Task: estimate the rev-vdW-DF2 result for SiBr3I adsorbed on Si/Ti-terminated C54-TiSi2(131) (axes a < b < c) (remark: an adsorbate has partly split; some starts fell apart, so it may be short-lived).
Answer: minimum bond length from adsorbed-species silicon to surface titanium 2.66 Å, minimum bond length from adsorbed-species bromine to surface titanium 2.68 Å, minimum bond length from adsorbed-species iodine to surface titanium 2.76 Å, longest intra-adsorbate Br-Si bond length 2.52 Å and r(Si–I) within the adsorbate 3.12 Å